DFT results

We ran ωB97M-V/SMD//B3LYP-D4 on the second transition state in the aqueous cleavage of the Zr-O bond of Zr(OH)3-OZr(OH)3 (a cluster model of ZrO2) by H2O2 (keeping its O-O bond) (3 further explicit waters, etchant at 1 mol/L, a path on which the metal first binds the new group; at this point: H transfer) and found that its Zr-O Wiberg bond order (bond to the leaving group) is 1.01, its intrinsic atomic orbital charge on the central Zr is 1.76 e and its intrinsic atomic orbital charge on the leaving O is -0.84 e. When the fourth transition state in the aqueous cleavage of the Zr-O bond of Zr(OH)3-OZr(OH)3 (a cluster model of ZrO2) by HO2⁻ (keeping its O-O bond) (3 further explicit waters, etchant at 1 mol/L, a path on which the metal first binds the new group; at this point: 2 H transfers) is calculated with ωB97M-V/SMD//B3LYP-D4, the Zr-O Wiberg bond order (bond to the leaving group) is 0.60, the intrinsic atomic orbital charge on the central Zr is 1.73 e and the intrinsic atomic orbital charge on the leaving O is -0.85 e. We ran ωB97M-V/SMD//B3LYP-D4 on the third intermediate in the aqueous cleavage of the Zr-O bond of ZrF3-OZr(OH)3 (a cluster model of ZrO2) by H2O2 (keeping its O-O bond) (3 further explicit waters, etchant at 1 mol/L, a path on which the metal first binds the new group; at this point: with the bond whole and a new group other than water on the metal) and found that its Zr-O Wiberg bond order (bond to the leaving group) is 0.46, its intrinsic atomic orbital charge on the central Zr is 1.85 e and its intrinsic atomic orbital charge on the leaving O is -0.82 e. We ran ωB97M-V/SMD//B3LYP-D4 on the transition state in the aqueous cleavage of the Zr-O bond of Zr(OH)3-OZr(OH)3 (a cluster model of ZrO2) by acid hydrolysis with H3O⁺ (3 further explicit waters, etchant at 1 mol/L, hydrolysis; at this point: Zr-O breaks) and found that its Zr-O Wiberg bond order (bond to the leaving group) is 0.04, its intrinsic atomic orbital charge on the central Zr is 1.84 e and its intrinsic atomic orbital charge on the leaving O is -0.84 e. We ran ωB97M-V/SMD//B3LYP-D4 on the second transition state in the aqueous cleavage of the Zr-O bond of Zr(OH)3-OSi(OH)3 (a cluster model of a silicate of Zr) by HF with H3O⁺ (3 further explicit waters, etchant at 1 mol/L, its parts already together, a path on which the metal first binds the new group; at this point: 2 H transfers) and found that its Zr-O Wiberg bond order (bond to the leaving group) is 0.40, its intrinsic atomic orbital charge on the central Zr is 1.81 e and its intrinsic atomic orbital charge on the leaving O is -0.94 e. When the fifth transition state in the aqueous cleavage of the Zr-O bond of ZrF3-OZr(OH)3 (a cluster model of ZrO2) by H2O2 (keeping its O-O bond) (3 further explicit waters, etchant at 1 mol/L, a path on which the metal first binds the new group; at this point: Zr-O breaks) is calculated with ωB97M-V/SMD//B3LYP-D4, the Zr-O Wiberg bond order (bond to the leaving group) is 0.04, the intrinsic atomic orbital charge on the central Zr is 1.94 e and the intrinsic atomic orbital charge on the leaving O is -0.71 e. When the first transition structure for scission of the Zr-O bond of Zr(OH)2F-OZr(OH)3, a molecular model of ZrO2, by the F⁻ ion in water (3 further explicit waters, etchant at 1 mol/L, a path on which the metal first binds the new group; at this point: Zr-F forms and H transfer) is calculated with ωB97M-V/SMD//B3LYP-D4, the Zr-O Wiberg bond order (bond to the leaving group) is 0.61, the intrinsic atomic orbital charge on the central Zr is 1.80 e, the intrinsic atomic orbital charge on the leaving O is -0.84 e and the Zr-F Wiberg bond order (forming bond) is 0.07. When the second intermediate in the aqueous cleavage of the Zr-O bond of Zr(OH)3-OSi(OH)3 (a cluster model of a silicate of Zr) by HF (3 further explicit waters, etchant at 1 mol/L, a path on which the metal first binds the new group; at this point: with the bond whole and a new group other than water on the metal) is calculated with ωB97M-V/SMD//B3LYP-D4, the Zr-O Wiberg bond order (bond to the leaving group) is 0.26, the intrinsic atomic orbital charge on the central Zr is 1.79 e, the intrinsic atomic orbital charge on the leaving O is -0.87 e and the Zr-F Wiberg bond order (new bond) is 0.69. When TS2 for cleavage of the Zr–O bond of the ZrO2 model cluster ZrF3-OZr(OH)3 by HF in water (3 further explicit waters, etchant at 1 mol/L, a path on which the metal first binds the new group; at this point: Zr-O breaks) is calculated with ωB97M-V/SMD//B3LYP-D4, the Zr-O Wiberg bond order (bond to the leaving group) is 0.06, the intrinsic atomic orbital charge on the central Zr is 1.94 e and the intrinsic atomic orbital charge on the leaving O is -0.84 e. When the TS1 structure on the aqueous-phase pathway for Zr–O scission of Zr(OH)3-OZr(OH)3 (a molecular model of ZrO2) by the HF2⁻ anion (3 further explicit waters, etchant at 1 mol/L, a path on which the metal first binds the new group; at this point: Zr-F forms) is calculated with ωB97M-V/SMD//B3LYP-D4, the Zr-O Wiberg bond order (bond to the leaving group) is 0.98, the intrinsic atomic orbital charge on the central Zr is 1.76 e, the intrinsic atomic orbital charge on the leaving O is -0.83 e and the Zr-F Wiberg bond order (forming bond) is 0.08. When the transition state in the aqueous cleavage of the Zr-O bond of Zr(OH)3-OZr(OH)3 (a cluster model of ZrO2) by water (3 further explicit waters, in pure water, hydrolysis; at this point: Zr-O breaks) is calculated with ωB97M-V/SMD//B3LYP-D4, the Zr-O Wiberg bond order (bond to the leaving group) is 0.06, the intrinsic atomic orbital charge on the central Zr is 1.78 e and the intrinsic atomic orbital charge on the leaving O is -0.86 e. We ran ωB97M-V/SMD//B3LYP-D4 on the second intermediate in the aqueous cleavage of the Zr-O bond of Zr(OH)2F-OZr(OH)3 (a cluster model of ZrO2) by H2O2 (keeping its O-O bond) (3 further explicit waters, etchant at 1 mol/L, a path on which the metal first binds the new group; at this point: with the bond whole and a new group other than water on the metal) and found that its Zr-O Wiberg bond order (bond to the leaving group) is 0.46, its intrinsic atomic orbital charge on the central Zr is 1.80 e and its intrinsic atomic orbital charge on the leaving O is -0.83 e. When the transition state in the aqueous cleavage of the Zr-O bond of Zr(OH)3-OZr(OH)3 (a cluster model of ZrO2) by water (helped by NH3) (3 further explicit waters, etchant at 1 mol/L, hydrolysis; at this point: Zr-O breaks) is calculated with ωB97M-V/SMD//B3LYP-D4, the Zr-O Wiberg bond order (bond to the leaving group) is 0.06, the intrinsic atomic orbital charge on the central Zr is 1.77 e and the intrinsic atomic orbital charge on the leaving O is -0.88 e. When the first transition state in the aqueous cleavage of the Zr-O bond of Zr(OH)3-OSi(OH)3 (a cluster model of a silicate of Zr) by HF with H3O⁺ (3 further explicit waters, etchant at 1 mol/L, its parts already together, a path on which the metal first binds the new group; at this point: Zr-F forms) is calculated with ωB97M-V/SMD//B3LYP-D4, the Zr-O Wiberg bond order (bond to the leaving group) is 0.84, the intrinsic atomic orbital charge on the central Zr is 1.81 e, the intrinsic atomic orbital charge on the leaving O is -0.92 e and the Zr-F Wiberg bond order (forming bond) is 0.09.